Simulation summary

When La$_{2}$InSb$_{4}$ (space group P$\bar{4}$m2, tetragonal) is calculated with r2SCAN+rVV10, the occupation n_5d per La atom is 2.2, the La 5d-band center vs. E$_{F}$ (occupied states) is -2.91 eV, the occupation n_4f per La atom is 0.2, the La 4f-band center vs. E$_{F}$ (occupied states) is -1.86 eV, the occupation n_5s per In atom is 1.1 and the In 5s-band center vs. E$_{F}$ (occupied states) is -6.78 eV. When Ni$_{6}$Pt$_{5}$Cu (space group Immm, orthorhombic) is calculated with r²SCAN, the occupation n_3d per Ni atom is 8.7, the Ni 3d-band center vs. E$_{F}$ (occupied states) is -2.04 eV, the occupation n_5d per Pt atom is 9.0, the Pt 5d-band center vs. E$_{F}$ (occupied states) is -3.77 eV, the occupation n_3d per Cu atom is 9.7 and the Cu 3d-band center vs. E$_{F}$ (occupied states) is -2.74 eV. When BaRh$_{3}$Zn$_{2}$ (space group P6/mmm, hexagonal) is calculated with r²SCAN, the occupation n_5p per Ba atom is 6.0, the Ba 5p-band center vs. E$_{F}$ (occupied states) is -12.66 eV, the occupation n_4d per Rh atom is 8.7, the Rh 4d-band center vs. E$_{F}$ (occupied states) is -1.59 eV, the occupation n_3d per Zn atom is 10 and the Zn 3d-band center vs. E$_{F}$ (occupied states) is -6.81 eV. When YNiGa (space group Pnma, orthorhombic) is calculated with r²SCAN, the occupation n_4d per Y atom is 2.1, the Y 4d-band center vs. E$_{F}$ (occupied states) is -2.36 eV, the occupation n_3d per Ni atom is 8.9, the Ni 3d-band center vs. E$_{F}$ (occupied states) is -1.82 eV, the occupation n_4s per Ga atom is 1.2 and the Ga 4s-band center vs. E$_{F}$ (occupied states) is -6.65 eV. When Y3Mg3Ir2Zn (space group P-62m) is calculated with r²SCAN, the occupation n_4d per Y atom is 2.3, the Y 4d-band center vs. E$_{F}$ (occupied states) is -2.29 eV, the occupation n_5d per Ir atom is 8.4, the Ir 5d-band center vs. E$_{F}$ (occupied states) is -2.39 eV, the occupation n_3d per Zn atom is 10 and the Zn 3d-band center vs. E$_{F}$ (occupied states) is -7.58 eV. We ran r2SCAN+rVV10 on AgCdScBr$_{6}$ (space group P$\bar{3}$1c, trigonal) and found that its occupation n_4d per Ag atom is 9.9, its occupied Ag 4d band centre relative to the VBM is -1.92 eV, its occupation n_4d per Cd atom is 10, its occupied Cd 4d band centre relative to the VBM is -7.59 eV, its occupation n_3d per Sc atom is 1.5 and its occupation n_4p per Br atom is 5.5. When C$_{14}$H$_{11}$ClN$_{4}$O$_{2}$S (space group P$\bar{1}$, triclinic) is calculated with r2SCAN+rVV10, the occupation n_2p per N atom is 3.6, the occupied N 2p band centre relative to the VBM is -4.93 eV, the occupation n_3p per S atom is 1.5, the occupied S 3p band centre relative to the VBM is -7.98 eV, the occupation n_3p per Cl atom is 5.0 and the occupied Cl 3p band centre relative to the VBM is -3.49 eV. We ran r²SCAN on PtCu$_{6}$Ag (space group P4/mmm, tetragonal) and found that its occupation n_5d per Pt atom is 9.3, its Pt 5d-band center vs. E$_{F}$ (occupied states) is -3.28 eV, its occupation n_3d per Cu atom is 9.8, its Cu 3d-band center vs. E$_{F}$ (occupied states) is -2.61 eV, its occupation n_4d per Ag atom is 9.8 and its Ag 4d-band center vs. E$_{F}$ (occupied states) is -5.38 eV.